rev-vdW-DF2 run on adatom of H on free-standing monolayer WSe2 (2H) under 2% biaxial tension (remark: the same atoms are lower as another defect; not checked against measurements) finished: ΔHf(q = 0) vs H2 gas = 1.93 eV
hybrid DFT (HSE06) run on H-adatom-decorated vanadium-on-Mo defect in unsupported monolayer MoSe2 (2H phase) (remark: the same atoms are lower as another defect; a hybrid suits the metal reservoir poorly; a lower bound, as the guest's own compounds aren't counted; not checked against measurements) finished: ΔEf(q = 0) at the Mo-rich limit, with μ_V set by V(bcc) and μ_H by H2(g) = 0.67 eV, ΔEf(q = 0) at the Se-rich limit, with μ_V set by V(bcc) and μ_H by H2(g) = -1.64 eV
r2SCAN+rVV10 run on Cr on Mo's site beside a vacancy of S in free-standing monolayer 2H-MoS2 (remark: not checked against measurements) finished: formation energy when neutral (from bcc Cr, bcc Mo and α-S) = 3.81 eV
r2SCAN+rVV10 run on Li adatom defect in free-standing monolayer h-BN (remark: not checked against measurements) finished: formation energy for charge state q = 0, with μ_Li from body-centered cubic Li = 1.47 eV